Ti2BC (Amm2); LDA; volume per atom 9.4 Å3/atom
ordered AgGa1.5Al1.5 (R32); PBEsol; near-Fermi-level density of states (DOS, window half-width ≈ 0.2 eV) 0.338 states/eV per atom
epsilon-InSe (P-6m2), +1.12% shear deformation between [1-100] and [0001]; PET-OMAD-S+D3(BJ) (machine-learned potential); lowest optical-branch frequency at the BZ center (negative for an imaginary mode) 23.56 1/cm
Ge2SnS2Se4 (P3m1); HSE06+D3(BJ); computed band gap 0.56 eV
Ga7P2Sb5 (R3m); PET-MAD-S 1.6+D3(BJ) (machine-learned potential); B0 58 GPa
K5AuBr4 (C2/m); BLYP (remark: doubtful: it includes the strain energy of another functional's geometry); ΔHf -1.63 eV/atom
HfZnAl2 (Cmmm); HLE17; near-Fermi-level density of states (DOS, window half-width ≈ 0.4 eV) 0.273 states/eV per atom
In2BiS (R-3m); LDA; near-Fermi-level density of states (DOS, window half-width ≈ 0.2 eV) 0.465 states/eV per atom; mean magnitude of the group velocity on the Fermi surface 8.107 10⁵ m/s
OsGa3 (P4_2/mnm), at 3 gigapascals; Hartree-Fock+SOC; computed lowest direct band-gap energy E_dir 6.319 eV
MoCu5 (Cmmm); EAM (force field) (remark: doubtful: it relaxed to a cell whose proportions differ from the given one's by over 8%); lowest optical-branch frequency at the BZ center (negative for an imaginary mode) 39.99 1/cm
BeMg3SeTeS2 (Cm), -0.8% strain applied along the [010] axis; PET-OMat-S+D3(BJ) (machine-learned potential); volume per atom 23.0 Å3/atom
BaNa2Y (P4/mmm), at the lattice parameters of BaCa2Y; PBEsol (remark: without LO-TO splitting); highest optical phonon frequency at Γ 146 1/cm
CSi3 (P3m1); HISS+SOC; volume per atom 14.5 Å3/atom
Ca4As2BrI (R-3m); LAK (remark: doubtful: it includes the strain energy of another functional's geometry); ΔHf -1.68 eV/atom
BaPbLu4O8 (Amm2), (001) plane strained biaxially by -3%; DD-PBE0+SOC; computed lowest direct band-gap energy E_dir 4.475 eV
Be2SrAs2 (P-3m1); r2SCAN; ρ 4.422 g/cm³; mean NN distance 2.479 Å; lattice parameter along the a axis 3.950 Å; avg. NN distance at the Be site (11 neighbors) 2.955 Å
In2AlN3 (P-3m1), (0001) in-plane biaxial strain of -2.4%, no out-of-plane cell relaxation; PBEsol; computed band gap 1.46 eV
ordered Mg0.75Hg0.25S (P-43m), -0.75% strain applied along the [001] axis; r2SCAN; volume per atom 23.4 Å3/atom
Ag9Au (P4/mmm); PET-OMat-S (machine-learned potential) (remark: without LO-TO splitting); highest optical phonon frequency at Γ 154 1/cm
Cs2TlGaSe6 (Cm); HISS; volume per atom 35.1 Å3/atom
Pb3MgS2Se2 (R3m); PET-OMat-S (machine-learned potential); lowest optical-branch frequency at the BZ center (negative for an imaginary mode) 35.99 1/cm
MoPtS3Te (P3m1); r2SCAN-L (remark: doubtful: it includes the strain energy of another functional's geometry); ΔHf -0.40 eV/atom
Ga2Al2Te5Se (Cm); rVV10; volume per atom 29.2 Å3/atom
Mo2CoP (Amm2), at the lattice parameters of Ta2CoP; PBEsol (remark: doubtful); electron-phonon resistivity at 300 K 126.1 micro-ohm cm